Calculated properties

compound & symmetry & system & functional & remark & CBM effective mass [mₑ] \\
\hline
ScAlN$_{2}$ & R3m & under an applied pressure of 4 GPa & GLLB-SC & doubtful & 1.76 \\
HfSn$_{3}$S$_{6}$Se$_{2}$ & C2/m & - & AK13 & - & 0.58 \\
CsCaIrH$_{6}$ & F$\bar{4}$3m & - & r²SCAN & - & 0.95 \\
K$_{2}$Na$_{2}$HfTe$_{4}$ & C222 & - & rev-vdW-DF2 & doubtful & 1.14 \\
InAl4Sb3As2 & I-4m2 & - & MS1 & - & 0.14 \\
MgZn$_{3}$S$_{2}$Te$_{2}$ & R3m & - & LDA & - & 0.13 \\
BaLaF$_{5}$ & C2/c & - & HSE06 & - & 0.71 \\
CsBiSeS & Cm & - & r²SCAN & - & 0.23 \\